Formula & Space group & Method & Remark & net magnetic moment μ [μ_B/atom] \\
\hline
TiMnLiO$_{4}$ & P4$_{3}$22 & r2SCAN+U & - & 0.00 \\
CdSmCsSe$_{3}$ & Cmcm & r2SCAN+rVV10 & 4f moments left out & 0.00 \\
double perovskite MoMnSr$_{2}$O$_{6}$ & P2$_{1}$/c & r2SCAN+U & - & 0.00 \\
CaHPO4 & P1 & r2SCAN & - & 0.00 \\
Ti$_{2}$GeC MAX phase & P6$_{3}$/mmc & r2SCAN & - & 0.00 \\
L12 PtCo$_{3}$ & - & r2SCAN & - & 1.59 \\
spinel Rh$_{2}$CuSe$_{4}$ & - & r2SCAN+rVV10 & - & 0.00 \\
Ho3AlC3 & P3m1 & r2SCAN+D4 & 4f moments left out; the magnetic order is undecided & 0.00 \\
Cu4ZrS4 & I-42m & r2SCAN+rVV10 & - & 0.00 \\
MnCaSi$_{2}$O$_{6}$ & C2/c & r2SCAN+U+rVV10 & - & 0.00 \\
CuSb & Pmma & r2SCAN+rVV10 & - & 0.00 \\
barium borate & Pbcn & r2SCAN & - & 0.00 \\
Zn$_{2}$Ag$_{2}$Ca$_{3}$P$_{4}$ & P$\bar{3}$m1 & r2SCAN+rVV10 & - & 0.00 \\
MgTaPt6 & P4/mmm & r2SCAN & - & 0.00 \\
ZrOSe & P2$_{1}$3 & r2SCAN & - & 0.00 \\
AgCu$_{4}$Er & F$\bar{4}$3m & r2SCAN+rVV10 & 4f moments left out & 0.00 \\
AlNi$_{2}$Ca & Pmma & r2SCAN & - & 0.00 \\
Sn & P6/mmm & r2SCAN & - & 0.00 \\
AlCu$_{3}$Ti & R$\bar{3}$m & r2SCAN & - & 0.23 \\
YCu6Al6 & Immm & r2SCAN & - & 0.00 \\
Nb5Cu & Cmmm & r2SCAN & - & 0.00 \\
Ta$_{3}$S$_{4}$ & P6$_{3}$/m & r2SCAN & - & 0.00 \\
ZnLi$_{2}$GeTeS$_{3}$ & P1 & r2SCAN+rVV10 & - & 0.00 \\
W$_{17}$RuSe$_{36}$ & Amm2 & HSE06+D3 & - & 0.00 \\
Al$_{11}$Sc$_{12}$BiN$_{24}$ & Pm & HSE06 & - & 0.00 \\
barium trisulfide & P$\bar{4}$2$_{1}$m & r2SCAN & - & 0.00 \\
ZrHf$_{2}$N$_{2}$ & R$\bar{3}$m & r2SCAN+rVV10 & - & 0.00 \\
BiCdAu$_{2}$ & P$\bar{6}$m2 & r2SCAN & - & 0.00 \\
tetragonal barium peroxide & I4/mmm & PBE0 & - & 0.00 \\
LaAgCdAs2 & P3m1 & r2SCAN+rVV10 & - & 0.00 \\
Bi$_{2}$SnRh$_{3}$ & Cmcm & r2SCAN & - & 0.00 \\
Ni5Pt6Ge & Immm & r2SCAN & - & 0.49 \\